Simulation summary

At the r2SCANh level, Tl2MnBr6 [Fm-3m] (remark: doubtful) shows a computed bandgap of 0.8 eV.
According to DFT-r2SCAN, the (100) surface plane of tetragonal TiNi2Al5 [I4/mmm] (5.9 Å thick layer) has an average nearest-neighbour interatomic distance of 2.454 Å, a slab thickness between the outermost nuclei of 4.136 Å and a shortest interatomic distance of 2.313 Å.